First-principles data

Q: What does HSEsol+SOC give for BaGeF6 (R-3)?
A: The electron band mass is 0.57 mₑ.

Q: What does DFT-PBEsol give for ordered In0.8Al0.2P (I-4m2)?
A: The electron band mass is 0.08 mₑ.

Q: What does DFT (LDA) give for Rb2TaNbO6 (R3m)?
A: The electron band mass is 0.50 mₑ.

Q: What does DFT-r2SCAN give for CsRbHgTe (F-43m)?
A: The electron band mass is 0.35 mₑ.